Simulation summary

With rev-vdW-DF2, we obtain for an isolated Al adatom on a 1T-PtS2 monolayer (remark: the same calculation in r2SCAN+rVV10 missed its lab check on metal adatoms; the adatom is metastable, as it's lower once it enters or rearranges the surface) an energy of adsorption from the free atom (negative for stable adsorption) of -2.104 eV.